Calculated properties

According to band alignment in G0W0 (on r2SCAN's bands), a GaO(0001) slab (space group P-6m2) has an ionization energy (G0W0) of 8.05 eV and an electron affinity χ of the lowest-energy surface from G_0W_0 of 5.46 eV.
At the band alignment in G0W0 (on r2SCAN's bands) level, a Li2HgCl4(010) slab (space group Imma) (remark: from the mean of two faces 0.6 eV apart) shows an ionization energy (G0W0) of 8.70 eV and an electron affinity χ of the lowest-energy surface from G_0W_0 of 4.16 eV.
According to band alignment in G0W0 (on r2SCAN's bands), a cubic Rb2Te(111) slab has an ionization energy (G0W0) of 4.80 eV and an electron affinity χ of the lowest-energy surface from G_0W_0 of 1.09 eV. Experimentally, Rb2Te (phase not stated) has an ionisation energy of 3.7 eV (photoemission threshold) and an electron affinity of 0.5 eV.
According to band alignment in G0W0 (on r2SCAN's bands), the (010) surface of Ta2WMo2O14 (space group Pmn21) has an ionization energy (G0W0) of 8.96 eV and an electron affinity χ of the lowest-energy surface from G_0W_0 of 5.69 eV.
At the band alignment in G0W0 (on r2SCAN's bands) level, the (001) surface of Cs2LiMgAsTe (space group P21/m) shows an ionization energy (G0W0) of 2.64 eV and an electron affinity χ of the lowest-energy surface from G_0W_0 of -0.12 eV.
According to band alignment in G0W0 (on r2SCAN's bands), a PbGaF7(010) slab (space group C2/m) has an ionization energy (G0W0) of 13.32 eV and an electron affinity χ of the lowest-energy surface from G_0W_0 of 8.50 eV.
At the band alignment in G0W0 (on r2SCAN's bands) level, a NaAlTe2(101) slab (space group I-42d) (atoms: as cut, against: water) (remark: from the mean of two faces 2.0 eV apart) shows an ionization energy (G0W0) of 5.65 eV, a depth of the G0W0 quasiparticle conduction band edge below the vacuum level of 1.88 eV, a CBM energy above the H⁺/H₂ redox level at pH 7 (G₀W₀) of 2.14 eV, a depth of the G₀W₀ valence band maximum below the water oxidation level at pH 7 of 0.39 eV and a lesser of the hydrogen and oxygen evolution margins in neutral water from single-shot GW of 0.39 eV.
At the band alignment in G0W0 (on r2SCAN's bands) level, a CsNbSBr4(100) slab (space group C2) shows an ionization energy (G0W0) of 8.16 eV and an electron affinity χ of the lowest-energy surface from G_0W_0 of 4.79 eV.
At the band alignment in G0W0 (on r2SCAN's bands) level, the (11-20) surface of Ga7Te10 (space group R32) shows an ionization energy (G0W0) of 5.98 eV, a depth of the G0W0 quasiparticle conduction band edge below the vacuum level of 4.16 eV, a CBM energy above the H⁺/H₂ redox level at pH 7 (G₀W₀) of -0.14 eV, a depth of the G₀W₀ valence band maximum below the water oxidation level at pH 7 of 0.73 eV and a limiting overpotential available for splitting neutral water at the most stable facet from one-shot GW of -0.14 eV.
According to band alignment in G0W0 (on r2SCAN's bands), a Cs3AuI2(100) slab (space group Amm2) (remark: about 3.1 eV more on a face of like energy; a learned potential puts a cut that couldn't be used 0.07 J/m² lower) has an ionization energy (G0W0) of 4.43 eV, a depth of the G0W0 quasiparticle conduction band edge below the vacuum level of 0.07 eV and a G0W0 valence band offset Ev(Si) − Ev(material) for the most stable surface of -1.50 eV.
According to band alignment in G0W0 (on r2SCAN's bands), a UO2Cl2(101) slab (space group Pnma) has an ionization energy (G0W0) of 9.36 eV and a depth of the G0W0 quasiparticle conduction band edge below the vacuum level of 4.28 eV.
According to band alignment in G0W0 (on r2SCAN's bands), a FrLi3Al8Sb4Te8(001) slab (space group I-4m2) has an ionization energy (G0W0) of 2.59 eV and an electron affinity χ of the lowest-energy surface from G_0W_0 of 0.18 eV.
At the band alignment in G0W0 (on r2SCAN's bands) level, an Y2ScO3(OH)Se(0001) slab (space group R-3m) shows an ionization energy (G0W0) of 4.06 eV and a depth of the G0W0 quasiparticle conduction band edge below the vacuum level of 0.02 eV.
At the band alignment in G0W0 (on r2SCAN's bands) level, the (001) surface of Ge8Se7S (space group P-1) shows an ionization energy (G0W0) of 5.52 eV, a depth of the G0W0 quasiparticle conduction band edge below the vacuum level of 3.89 eV, a CBM energy above the H⁺/H₂ redox level at pH 7 (G₀W₀) of 0.14 eV, a depth of the G₀W₀ valence band maximum below the water oxidation level at pH 7 of 0.26 eV and a limiting overpotential available for splitting neutral water at the most stable facet from one-shot GW of 0.14 eV.
At the band alignment in G0W0 (on r2SCAN's bands) level, a Ga6SnO10F2(201) slab (space group C2/m) shows an ionization energy (G0W0) of 10.05 eV and an electron affinity χ of the lowest-energy surface from G_0W_0 of 5.53 eV.
According to G0W0@r2SCAN, with the vacuum from r2SCAN, a LiZn8GaSe2S8(001) slab (space group P2_1) has an ionization energy (G0W0) of 6.88 eV and a depth of the G0W0 quasiparticle conduction band edge below the vacuum level of 3.61 eV.